{"compound": "α-quartz silica", "space_group": "P3₂21", "system": "pair made of a Mg substitutional on Si and a missing O atom (Mg_Si–v_O), ground-state configuration in each charge state", "method": "DD-r²SCAN", "remark": "its two charges lie on unlike sites or axes; not checked against measurements", "(-/0) thermodynamic transition level above the valence band edge [eV]": 6.62, "pressure coefficient of the (0/-1) transition level relative to the valence band maximum [meV/GPa]": 61, "∂(E_CBM − ε(0/-1))/∂P [meV/GPa]": 68}
{"compound": "alpha-AlF3", "space_group": "R-3c", "system": "interstitial Ta", "method": "G0W0@r²SCAN + r²SCAN relaxation energies", "remark": "a lower state may be missing; spin-orbit coupling matters here, and is left out; less sure for a partly filled d or f shell; a charge may not be stable; the host's gap may be too narrow; not converged with the cell's size; not checked against measurements", "(-/0) thermodynamic transition level above the valence band edge [eV]": 11.24, "(2-/-) thermodynamic transition level above the valence band edge [eV]": 11.21}
{"compound": "tetragonal PbTiO3", "space_group": "P4mm", "system": "Cl on O's site, on the 1b site with 1 Ti neighbours at a mean 1.76 Å", "method": "DD-RSH-CAM", "remark": "this method missed its lab check", "(0/+) thermodynamic transition level above the valence band edge [eV]": 2.33, "(0/+) thermodynamic transition level below the conduction band edge [eV]": 1.55}
{"compound": "intralayer Se interstitial in freestanding monolayer 2H-WSe₂ under 2% biaxial tensile strain", "method": "dielectric-dependent range-separated hybrid r²SCAN", "remark": "such values missed their lab check", "(+/2+) thermodynamic transition level above the valence band edge [eV]": 0.11, "(+/2+) thermodynamic transition level below the conduction band edge [eV]": 2.18, "charge-state transition energy E(+2/+1) on the absolute vacuum scale [eV]": -5.73}